DFT results

Mo(110) slab with a p(2×1) array of O adatoms in threefold-coordinated hollows (½ monolayer), surface Mo atom (bonded to 2 O and 10 Mo, and to O of the adsorbate; 1.1 Å below the adsorbate-free surface's top heavy atom) beside intact adsorbed iPrOH, adsorption density 0.89 nm⁻² | r2SCAN on r2SCAN+rVV10 geometries | Bader charge of Mo (ground state) 0.71 e | Bader charge of Mo (with the core hole, counting its charge) 0.25 e